Formula; Symmetry; Case; Theory; V/N [Å3/atom]
Ga2NP; P3m1; +2.4% biaxial strain in the (10-10) plane; PET-OMat-S (machine-learned potential); 16.7
TiIrCuGa; F-43m; -; DFT-PBEsol; 13.8